Computed values

Calculations on a neutral N vacancy in InAlNSb (R3m) (28-atom cell, from the pure elements) with PBE yield a defect formation enthalpy ΔHf of 0.0 eV.

With PBEsol, we obtain for a neutral O vacancy (site 2 of 6) in Cd3Ga2O6 (Cm) (33-atom cell, from the pure elements) a defect formation enthalpy ΔHf of 1.7 eV.

Calculations on a neutral H interstitial in W2SSeTe2 (P3m1) (24-atom cell, from the pure elements) with rev-vdW-DF2 yield a defect formation enthalpy ΔHf of 1.2 eV.

With PET-OMAD-S (machine-learned potential), we obtain for the neutral V_Si defect in Pt₄GeSi (C2/m) (24-atom supercell, elemental reference states) a defect formation enthalpy ΔHf of 3.4 eV.

Calculations on the neutral Cuᵢ defect in Al₂GaPAs₂ (Cm) (36-atom supercell, elemental reference states) with MACE-MPA-0+D3(BJ) (machine-learned potential) yield a defect formation enthalpy ΔHf of 1.2 eV.

With PBEsol+D3(BJ), we obtain for the neutral V_S defect in Ga₄Te₃S (P3m1) (32-atom supercell, elemental reference states) (remark: doubtful: it includes the strain energy of another functional's geometry) a defect formation enthalpy ΔHf of 3.5 eV.

Calculations on a neutral O vacancy (next to 2 Ir and 1 W) in IrWO5 (Amm2) (28-atom cell, from the pure elements) with PBEsol yield a defect formation enthalpy ΔHf of 2.5 eV.

Calculations on a neutral Te vacancy in wurtzite MgTe (P63mc) (36-atom cell, Mg-rich) with PBEsol+D3 (remark: doubtful: it includes the strain energy of another functional's geometry) yield a defect formation enthalpy ΔHf of 2.3 eV.

With r2SCAN, we obtain for a neutral Te-on-Mo antisite in WMoTe4 (P-6m2) (24-atom cell, from the pure elements) (remark: doubtful: it includes the strain energy of another functional's geometry) a defect formation enthalpy ΔHf of 3.5 eV.

Calculations on the neutral Ti_In defect in InTi₃N₄ (Pm3̄m) (32-atom supercell, elemental reference states) with PBE (remark: doubtful: it includes the strain energy of another functional's geometry) yield a defect formation enthalpy ΔHf of -6.6 eV.

With PBE, we obtain for the neutral V_Ta defect (site 1 of 2) in TaC (P6₃mc) (Ta-rich limit, 32-atom supercell) a defect formation enthalpy ΔHf of 4.0 eV.

With r2SCAN, we obtain for a neutral Si interstitial in YScSi2O7 (C2/m) (44-atom cell, from the pure elements) a defect formation enthalpy ΔHf of 4.9 eV.

Calculations on the neutral V_Te defect (next to 3 Ga) in GaInSeTe (P3m1) (32-atom supercell, elemental reference states) with SevenNet-0+D3(BJ) (machine-learned potential) yield a defect formation enthalpy ΔHf of 1.8 eV.

Calculations on the neutral Siᵢ defect in Ga₂SiO₅ (Pnma) (32-atom supercell, elemental reference states) with LDA (remark: doubtful: it includes the strain energy of another functional's geometry) yield a defect formation enthalpy ΔHf of 3.5 eV.

Calculations on the neutral V_Al defect (4-fold site) in Al₄Sr (I4/mmm) (Sr-rich limit, 25-atom supercell) with PBE yield a defect formation enthalpy ΔHf of 0.8 eV.

Calculations on a neutral Pt vacancy in Ru2Pt (Immm) (27-atom cell, Ru-rich) with MACE-MPA-0 (machine-learned potential) yield a defect formation enthalpy ΔHf of 2.4 eV.

Calculations on a neutral P interstitial in Ga4AsPSb2 (Pm) (32-atom cell, from the pure elements) with r2SCAN+D4 (remark: doubtful: it includes the strain energy of another functional's geometry) yield a defect formation enthalpy ΔHf of 2.0 eV.

Calculations on a neutral Sn interstitial in Si2GeSn (Pmm2) (32-atom cell, from the pure elements) with PBEsol yield a defect formation enthalpy ΔHf of 3.1 eV.

With revPBE, we obtain for the neutral V_Sn defect in SnGe₇ (Amm2) (Sn-rich limit, 32-atom supercell) (remark: doubtful: it includes the strain energy of another functional's geometry) a defect formation enthalpy ΔHf of 1.2 eV.

With LDA, we obtain for the neutral Sb_Ga defect (site 4 of 4) in Al₃Ga₄Sb₇ (Cm) (42-atom supercell, elemental reference states) (remark: doubtful) a defect formation enthalpy ΔHf of 1.7 eV.

Calculations on the neutral Nᵢ defect in AlGaNP (Pmm2) (32-atom supercell, elemental reference states) with PBEsol yield a defect formation enthalpy ΔHf of 0.6 eV.

With r2SCAN, we obtain for the neutral Cu_Sb defect in CuMg₆Sb (Amm2) (32-atom supercell, elemental reference states) a defect formation enthalpy ΔHf of 1.0 eV.

Calculations on the neutral Nᵢ defect in Al₆Zn (R3̄m) (Al-rich limit, 28-atom supercell) with r2SCAN (remark: doubtful: it includes the strain energy of another functional's geometry) yield a defect formation enthalpy ΔHf of -1.2 eV.

Calculations on the neutral Al_P defect in Al₂PSb (P4̄m2) (32-atom supercell, elemental reference states) with LDA (remark: doubtful: it includes the strain energy of another functional's geometry) yield a defect formation enthalpy ΔHf of 2.8 eV.